First-principles data

## gamma-Mg$_2$SiO$_4$, Pt$_{\mathrm{Mg}}$ center, 1 of 16 replaced
GGA-PBEsol results
substitution energy E$_{sub}$: 7.45 eV

## CsRbO$_2$Cl in Cm, no. 8
HSE results
N(E) within ~0.2 eV of E$_F$: 0.947 states/eV per atom

## BaAuP in P6$_3$/mmc, no. 194
TM results
N(E) within ~0.4 eV of E$_F$: 0.183 states/eV per atom

## Ba$_2$OsHO$_6$ in Cm, no. 8, V$_{\mathrm{O}}$[0] center (site 1 of 5), relative to the pure elements, supercell of 30 atoms
r²SCAN results
remark: not the ground state
formation energy: 3.49 eV